Computed values

| Formula | Symmetry | System | Functional | Remark | Result |
|---|---|---|---|---|---|
| adsorbate-free TiN(100) | - | ordered monolayer of the carboxylic acid C12H25NO2 (R-COOH → RCOO* + ½ H2, R = 11-aminoundecyl) | optB88-vdW on rev-vdW-DF2 geometries | this kind of calculation missed its lab check | SAM packing density with the lowest energy per adsorbate (3.2 vs 3.74 vs 4.48) 4.48 molecules/nm² |
| solid Ce(C13H32N3Si2)2(C6H16NSi) (C13H32N3Si2 has SMILES CC(C)N=C([N-]C(C)C)N([Si](C)(C)C)[Si](C)(C)C, C6H16NSi has SMILES CC(C)[N-][Si](C)(C)C) | - | molecular crystal, space group P21/c, 4 formula units per primitive cell | rev-vdW-DF2 | - | dens. 1.200 g/cm3; unique-axis length 15.694 angstrom |
| wurtzite GaN | P63mc | Al on Ga's site next to Fe on Ga's site, charge 0, spin 5/2, about C1 symmetry, nucleus: N with 3 Ga at 1.95 Å and 1 Fe at 1.97 Å, 1.97 Å from the atom with the most spin | DFT-HSE06 | - | ¹⁴N Fermi contact hyperfine constant 5.10 MHz; dipolar hyperfine coupling T of ¹⁴N (A∥ = A_iso + 2T) 0.97 MHz; ¹⁴N nuclear quadrupole coupling constant -0.75 MHz; asymmetry parameter η 0.02; ∫(ρ↑ − ρ↓) dV over the atom's Voronoi cell 0.164 electrons; s contribution to the site's PAW-sphere spin magnetisation 0.010 electrons |
| am-In2O3 | - | In atom (bonded to 6 O at 2.12 to 2.29 Å), defect-free, quenched sample 6 | r²SCAN with semicore states | such values missed their lab check, which had only other elements; a learned potential made the glass; the sign means little, as η is near 1 | ¹¹⁵In quadrupole coupling C_Q (eQV_zz/h) 164 MHz |